Calculated properties

## initially bare Si(111), with adatoms and rest atoms (2×2), then modified (added H: 1.3 per nm²), recoil ejection of SiH from the surface, 1.54 nm² cell, 0 K, one simulation of a 9.114 eV kick along the outward normal to the whole SiH unit, which is anchored by 3 Si-Si bonds and whose Si sits 1.49 Å below the top atom
r2SCAN molecular dynamics results
gain in potential energy (at 7.05 fs): 1.01 eV
gain in potential energy (at 14.73 fs): 3.26 eV
gain in potential energy (at 23.81 fs): 5.16 eV
gain in potential energy (at 35.09 fs): 6.03 eV
gain in potential energy (at 50.49 fs): 6.56 eV
gain in potential energy (at 70.29 fs): 7.42 eV